{"formula": "Mg2Rh5BeB2 (magnesium rhodium beryllium boride)", "sg": "P4/mbm, no. 127", "case": "valence-band holes", "xc": "r²SCAN + SOC", "remark": "The undoped crystal's own electrons and holes change the coefficient by 10 μV/K or more up to 10²¹ per cm³ at 300 K, up to 10²¹ at 600 K and up to 10²¹ at 900 K, and the second set's often at heavier doping and lower temperature too. Those values hang on the overlap, and on giving electrons and holes the same relaxation time. r2SCAN can close a real gap", "Seebeck coefficient at 600 K (doping 1e+21 per cm³) [μV/K]": 4}
{"formula": "intermetallic Sc3Ni8Ag", "sg": "R3m, no. 160", "xc": "r²SCAN + SOC", "magnetic anisotropy constant [MJ/m³]": -0.0008}
{"formula": "Ti2IrSe6 (titanium iridium selenide)", "sg": "C2/m, no. 12", "xc": "r²SCAN+rVV10", "quadrupole coupling size (Ir) [MHz]": 245, "highest NQR line (Ir) [MHz]": 123}
{"formula": "Bi1.5Fe0.5S3", "sg": "P1, no. 1", "case": "randomly mixed alloy", "xc": "r²SCAN+rVV10", "remark": "The cell didn't keep the structure that is given, since its atoms moved up to 1.1 Å from their sites, so its values are those of a distorted form", "net spin moment [μB/atom]": 0.00}